Calculated properties

RPBE on rescaled r²SCAN geometries gives one S atom captured by the N monovacancy in TaN [P$\bar{6}$m2] (remark: not checked against measurements; the small cell strains the interstitial, raising its energy) a log10 of the vacancies per host atom needed to trap half of the S (100 °C) of -110.3, a log10 of the vacancies per host atom needed to trap half of the S (400 °C) of -60.9 and a log10 of the vacancies per host atom needed to trap half of the S (800 °C) of -38.0.